DFT results

At the r2SCAN+D4 level, antimonyl bromide (SbOBr) (P4/nmm, tetragonal) shows a median energy of optical excitations of 5.462 eV.